We ran r²SCAN+rVV10 on alpha-GaGeTe and found that its hole mass (in the ab plane) is 0.75 m_e and its hole mass (along c) is 0.094 m_e.